r2SCAN meta-GGA predicts that ZnBe2MgSe2S2 (P2, no. 3) has a density of 3.588 g/cm³, a mean distance to the nearest neighbour of 2.246 Å, a lattice constant a of 5.291 Å, a lattice constant b of 5.283 Å, a lattice constant c of 5.459 Å and a β of the conventional cell of 90.42 °.